First-principles data

r2SCAN run on Fe₂Mo₃O₁₂ (ferric molybdate) [Pm], element: Fe finished: range of ⁵⁷Fe Mössbauer isomer shifts across sites = 0.07 mm/s, ⁵⁷Fe quadrupole splitting = 0.97 mm/s
r2SCAN run on KFe(CN)3 [R-3m], element: Fe finished: range of ⁵⁷Fe Mössbauer isomer shifts across sites = 0.48 mm/s, ⁵⁷Fe quadrupole splitting = 0.01 mm/s
r2SCAN run on Fe3V2O10 [P-1], element: Fe finished: range of ⁵⁷Fe Mössbauer isomer shifts across sites = 0.34 mm/s, ⁵⁷Fe quadrupole splitting = 1.05 mm/s
r2SCAN run on alpha-iron(III) fluoride, element: Fe finished: range of ⁵⁷Fe Mössbauer isomer shifts across sites = 0.00 mm/s, ⁵⁷Fe quadrupole splitting = 0.04 mm/s
r2SCAN run on VFe₃Li₄O₈ [R-3m], element: Fe finished: range of ⁵⁷Fe Mössbauer isomer shifts across sites = 0.01 mm/s, ⁵⁷Fe quadrupole splitting = 0.31 mm/s
r2SCAN run on gamma-iron orthosilicate [Fd-3m], element: Fe finished: range of ⁵⁷Fe Mössbauer isomer shifts across sites = 0.00 mm/s, ⁵⁷Fe quadrupole splitting = 2.38 mm/s